r2SCAN predicts that Li3AgTe2 [I-42d] has a ρ of 4.55 g/cm^3, a decomposition energy ΔE<sub>d</sub> (compound minus competing phases) of 5 meV/atom and a cohesive energy per atom of 2.94 eV/atom.
r2SCAN+rVV10 gives half-Heusler LuNiSb a ρ of 9.91 g/cm^3, a decomposition energy ΔE<sub>d</sub> (compound minus competing phases) of -156 meV/atom and a cohesive energy per atom of 5.07 eV/atom.
r2SCAN+rVV10 gives cesium azide (CsN<sub>3</sub>) [#12] a ρ of 3.64 g/cm^3 and a cohesive energy per atom of 4.04 eV/atom. Experiment gives CsN3 (I4/mcm) a density of 3.5 g/cm³ (approximate).
r2SCAN gives Ir<sub>2</sub>RuSi [#140] a ρ of 15.68 g/cm^3, a decomposition energy ΔE<sub>d</sub> (compound minus competing phases) of 144 meV/atom, a cohesive energy per atom of 6.61 eV/atom and an electronic DOS g(E<sub>F</sub>) of 0.87 per eV per atom.
r2SCAN gives Mg<sub>2</sub>Hf<sub>3</sub> [#164] a ρ of 8.61 g/cm^3, a decomposition energy ΔE<sub>d</sub> (compound minus competing phases) of 62 meV/atom, a cohesive energy per atom of 4.45 eV/atom and an electronic DOS g(E<sub>F</sub>) of 0.87 per eV per atom.
r2SCAN+rVV10 predicts that KAuO2 [Pmmm] has a ρ of 7.23 g/cm^3, a decomposition energy ΔE<sub>d</sub> (compound minus competing phases) of -124 meV/atom and a cohesive energy per atom of 3.55 eV/atom. In experiments on KAuO2 (Pmmm), the density is 7.06 g/cm³ (X-ray powder diffraction).
vdW-DF3-opt2 gives NeArAs4O6 [P6/mmm] a ρ of 3.21 g/cm^3 and a decomposition energy ΔE<sub>d</sub> (compound minus competing phases) of 127 meV/atom.
r2SCAN predicts that Lu2O2Te [P-3m1] has a ρ of 9.49 g/cm^3, a decomposition energy ΔE<sub>d</sub> (compound minus competing phases) of 89 meV/atom and a cohesive energy per atom of 6.40 eV/atom.
r2SCAN gives ThFe2SiP [P4/mmm] a ρ of 8.60 g/cm^3, a decomposition energy ΔE<sub>d</sub> (compound minus competing phases) of 116 meV/atom, a cohesive energy per atom of 5.38 eV/atom and an electronic DOS g(E<sub>F</sub>) of 0.47 per eV per atom.
r2SCAN gives U2N2BrCl [P4mm] a ρ of 8.87 g/cm^3, a decomposition energy ΔE<sub>d</sub> (compound minus competing phases) of -2 meV/atom, a cohesive energy per atom of 5.79 eV/atom and an electronic DOS g(E<sub>F</sub>) of 0.21 per eV per atom.
r2SCAN predicts that NiRh<sub>2</sub>Ir [#99] has a ρ of 14.48 g/cm^3, a decomposition energy ΔE<sub>d</sub> (compound minus competing phases) of 41 meV/atom, a cohesive energy per atom of 5.64 eV/atom and an electronic DOS g(E<sub>F</sub>) of 1.04 per eV per atom.
r2SCAN gives Cu2ZnSiS4 [Pnma] a ρ of 3.95 g/cm^3 and a cohesive energy per atom of 3.87 eV/atom. In the lab, Cu2ZnSiS4 (α, orthorhombic) shows a density of 3.94 g/cm³ (experimental density).